When the Pt_Si defect in beta-Si3N4 (charge -3, spin 1/2, about C1 symmetry, nucleus: N with 3 Si at 1.72 to 1.77 Å, 3.13 Å from the atom with the most spin) is calculated with DD-PBE0 on HSE06 geometries, the ¹⁴N isotropic hyperfine coupling constant is 7.30 MHz, the nitrogen-14 anisotropic hyperfine parameter (A∥ − a)/2 is 1.58 MHz, the CQ(¹⁴N) is -2.27 MHz and the spin density integrated over the atom's Voronoi cell is 0.038 electrons.